DFT results

| Crystal | System | Theory | Remark | Mean electrostatic potential at layer 2's atoms minus layer 1's (from the bottom) [mV] | Mean electrostatic potential at layer 3's atoms minus layer 2's (from the bottom) [mV] | Mean electrostatic potential at layer 4's atoms minus layer 3's (from the bottom) [mV] |
|---|---|---|---|---|---|---|
| a 4-layer stack of BN in Ab Ba Ac Ca stacking | sites lettered from the bottom, anions in capitals | LDA | not checked against measurements | 19.5 | 143.2 | -12.8 |